ZB Al₀.₆₇Sc₀.₃₃N containing 4.17% boron (cation basis), stress-free, one quasi-random Al30Sc16B2N48 cell by DFT-r2SCAN (remark: not checked against measurements) -> energy relative to the wurtzite phase 110.1 meV per formula unit
an O vacancy near the interface of amorphous Al2O3 on β-Ga2O3(-201), 4.4 Å into the amorphous Al2O3 from interface 2, at a site bonded to 3 Al by HISS (remark: one site in one model; shallow levels aren't counted; a nearby site is lower; a lower state of another sort isn't counted; a lower structure may be missing) -> stable charge with the Fermi level at the VBM of β-Ga2O3 2 e, stable charge with the Fermi level at the CBM of β-Ga2O3 1 e